{"formula": "H-terminated Si(001)-(2×1) with rebonded SB steps", "case": "reaction SiHCl3(g) + H* → SiHCl2* + HCl(g) (exchange with a surface group; the two bonds swap partners) at a surface Si atom that is rebonded to a step, 4.73 nm² supercell", "xc": "HSE06-D3(BJ)//r²SCAN+rVV10", "remark": "not checked against measurements", "energy of adsorption before reaction, with negative values for bound states [eV]": -0.48, "reaction energy ΔE, separated reactants → separated products [eV]": 0.28, "product-complex energy relative to the separated reactants (products adsorbed, not yet desorbed) [eV]": 0.04, "E_des of the gaseous product [eV]": 0.23}